crystal, symmetry, system, functional, result
Y2Si4CN6, "P21/c, no. 14", -, DFT-HSE06, theoretical E_g^dir 4.38 eV; theoretical electronic band gap E_g with SOC included 4.35 eV
Hf2ZrB6, P6/mmm, -, DFT-r2SCAN, bulk modulus K 252 GPa
Hf15MoO32, Cm, (010) surface, DFT-r2SCAN, surface energy γ 1.5 J/m2
RuPd8Se15, "R3, no. 146", -, r2SCAN+rVV10, formation energy per atom -0.2 eV/atom
Nb8Ti8AlSb7O48, "P1, no. 1", -, r2SCANh, theoretical electronic band gap 3.3 eV
(101) Zn3IrCa surface, "Pnma, no. 62", slab: large, RPBE, RPBE ΔE_ads(*Cl) -2.48 eV; ΔE_ads(OH) at the RPBE level -1.63 eV; RPBE adsorption energy of Cl relative to that of OH -0.859 eV
Cu2BaTe2, "Pnma, no. 62", -, r2SCANh, theoretical electronic band gap 1.3 eV
Ni2Ge3O8, C2/m, neutral O vacancy, DFT-r2SCAN, vacancy-induced change in total magnetic moment 0.00 μ_B
AlGaSb2, "I-42d, no. 122", -, r2SCAN+rVV10, magnetization M 0.0 Bohr magnetons per atom
(11-23) Ru4Ti3Si surface, "R-3m, no. 166", -, DFT-r2SCAN, work function 4.1 eV
GaTa5B2, "I4/mcm, no. 140", -, DFT-r2SCAN, bulk modulus K 236 GPa
(110) InNi2Sc surface, "Fm-3m, no. 225", without spin polarization, DFT-r2SCAN, surface energy γ 1.4 J/m2